Calculated properties

C8H5NO2 [P-1] by r2SCAN+rVV10 shifted to the HSE06 gap -> refractive index at 589 nm (at 29° from a) 1.54, refractive index at 589 nm (at 40° from b) 2.03, refractive index at 589 nm (at 45° from c) 2.76
LaP6N12H4 [Aem2] by r2SCAN shifted to the HSE06 gap -> refractive index at 589 nm (along a) 2.15, refractive index at 589 nm (along b) 1.90, refractive index at 589 nm (along c) 2.14
Ca6As3P [P21/c] by r2SCAN+rVV10 shifted to the HSE06 gap -> refractive index at 589 nm (at 14° from c) 3.39, refractive index at 589 nm (at 49° from a) 3.42, refractive index at 589 nm (along b) 3.51
Tl2ScF5 [C2/c, No. 15] by r2SCAN shifted to the HSE06 gap -> refractive index at 589 nm (nearly perpendicular to the ab plane) 1.78, refractive index at 589 nm (at 6° from a) 1.80, refractive index at 589 nm (along b) 1.83
RhTeI [C2/m, No. 12] by r2SCAN+rVV10 shifted to the HSE06 gap -> refractive index at 589 nm (nearly perpendicular to the bc plane) 3.57, refractive index at 589 nm (at 3° from c) 5.00, refractive index at 589 nm (along b) 5.17
PbCdCl4 [C2/m] by r2SCAN shifted to the HSE06 gap+SOC -> refractive index at 589 nm (nearly perpendicular to the bc plane) 1.98, refractive index at 589 nm (along b) 2.06, refractive index at 589 nm (at 7° from c) 2.11
Zn2NiTa2O8 [C2/c, No. 15] by r2SCAN+U shifted to the HSE06 gap -> refractive index at 589 nm (at 19° from a) 2.09, refractive index at 589 nm (along b) 2.10, refractive index at 589 nm (at 18° from c) 2.13
Rb6BiSb [P-6m2, No. 187] by r2SCAN shifted to the HSE06 gap+SOC -> refractive index at 589 nm (across c) 2.42, refractive index at 589 nm (along c) 2.76
CuAu2PS4 [P1, No. 1] by r2SCAN shifted to the HSE06 gap -> refractive index at 589 nm (at 7° from c) 3.04, refractive index at 589 nm (at 31° from b) 3.13, refractive index at 589 nm (at 45° from a) 3.23
FrTl4Br5 [Immm] by r2SCAN+rVV10 shifted to the HSE06 gap -> refractive index at 589 nm (along a) 2.17, refractive index at 589 nm (along b) 2.14, refractive index at 589 nm (along c) 2.16
CsTlVCl6 [C2, No. 5] by r2SCAN+U+rVV10 shifted to the HSE06 gap -> refractive index at 589 nm (at 9° from a) 1.96, refractive index at 589 nm (nearly perpendicular to the ab plane) 2.00, refractive index at 589 nm (along b) 2.43
Ra(OH)Cl [Pnma, No. 62] by r2SCAN shifted to the HSE06 gap -> refractive index at 589 nm (along a) 1.78, refractive index at 589 nm (along b) 1.79, refractive index at 589 nm (along c) 1.78
Ag2ZnIn2S5 [Cm, No. 8] by r2SCAN shifted to the HSE06 gap -> refractive index at 589 nm (along b) 2.49, refractive index at 589 nm (nearly perpendicular to the bc plane) 2.67, refractive index at 589 nm (at 5° from c) 2.76
Cs2KAu3As2 [R-3m, No. 166] by r2SCAN+rVV10 shifted to the HSE06 gap -> refractive index at 589 nm (across c) 3.53, refractive index at 589 nm (along c) 3.16
SrCaTi2N4 [P4mm, No. 99] by r2SCAN shifted to the HSE06 gap -> refractive index at 589 nm (across c) 3.00, refractive index at 589 nm (along c) 2.83
YSb3O9 [Cmcm] by r2SCAN shifted to the HSE06 gap -> refractive index at 589 nm (along a) 1.90, refractive index at 589 nm (along b) 1.96, refractive index at 589 nm (along c) 1.98